{"compound": "Ce2H4S", "space_group": "R-3m", "method": "r2SCAN", "effective density of valence states at 300 K [per cm³]": 3.9e+20, "distance to the next valence band of its spin [eV]": 0.00, "distance to the valence top of the other spin [eV]": 1.47}
{"compound": "Li3Tl3CrBr8", "space_group": "No. 12", "method": "r2SCAN+U+rVV10", "effective density of valence states at 300 K [per cm³]": 1.1e+20, "distance to the next valence band of its spin [eV]": 0.79, "distance to the valence top of the other spin [eV]": 0.87}
{"compound": "K3ScU2Se6", "space_group": "No. 12", "method": "r2SCAN+rVV10", "effective density of valence states at 300 K [per cm³]": 3.7e+20, "distance to the next valence band of its spin [eV]": 0.00, "distance to the valence top of the other spin [eV]": 2.10}
{"compound": "LiInUCl6", "space_group": "No. 163", "method": "r2SCAN+U", "effective density of valence states at 300 K [per cm³]": 1.8e+19, "distance to the next valence band of its spin [eV]": 0.06, "distance to the valence top of the other spin [eV]": 0.33}
{"compound": "CaTaWO6", "space_group": "No. 102", "method": "r2SCAN+U", "effective density of valence states at 300 K [per cm³]": 9.6e+20, "distance to the next valence band of its spin [eV]": 0.00, "distance to the valence top of the other spin [eV]": 1.33}
{"compound": "Bi2MgVO6", "space_group": "No. 14", "method": "r2SCAN+U", "effective density of valence states at 300 K [per cm³]": 9.7e+19, "distance to the next valence band of its spin [eV]": 0.05, "distance to the valence top of the other spin [eV]": 0.76}
{"compound": "langasite Ba3Fe3TaSi2O14", "method": "r2SCAN+U", "effective density of valence states at 300 K [per cm³]": 1.2e+20, "distance to the next valence band of its spin [eV]": 0.07, "distance to the valence top of the other spin [eV]": 0.23}
{"compound": "Ti2V2O7", "space_group": "No. 1", "method": "r2SCAN+U", "effective density of valence states at 300 K [per cm³]": 1.5e+20, "distance to the next valence band of its spin [eV]": 0.13, "distance to the valence top of the other spin [eV]": 2.81}
{"compound": "AcCrGeO6", "space_group": "No. 163", "method": "r2SCAN+U", "effective density of valence states at 300 K [per cm³]": 3.9e+20, "distance to the next valence band of its spin [eV]": 0.00, "distance to the valence top of the other spin [eV]": 0.65}
{"compound": "Fe2ScSnO6", "space_group": "P1", "method": "r2SCAN+U", "effective density of valence states at 300 K [per cm³]": 1.3e+21, "distance to the next valence band of its spin [eV]": 1.56, "distance to the valence top of the other spin [eV]": 1.03}
{"compound": "MgCoMn3O8", "space_group": "No. 12", "method": "r2SCAN+U", "effective density of valence states at 300 K [per cm³]": 5.9e+19, "distance to the next valence band of its spin [eV]": 1.06, "distance to the valence top of the other spin [eV]": 1.02}
{"compound": "Ba2PuNbO6", "space_group": "No. 12", "method": "r2SCAN", "effective density of valence states at 300 K [per cm³]": 7.8e+20, "distance to the next valence band of its spin [eV]": 0.00}